{"formula": "InSeH", "sg": "Pm", "xc": "HSE06+D3", "mean distance from Se to its 3 nearest neighbours [Å]": 2.639}
{"formula": "Re2S2TeSe", "sg": "Imm2", "case": "1/1 superlattice", "xc": "r²SCAN", "mean distance from Se to its 3 nearest neighbours [Å]": 2.666}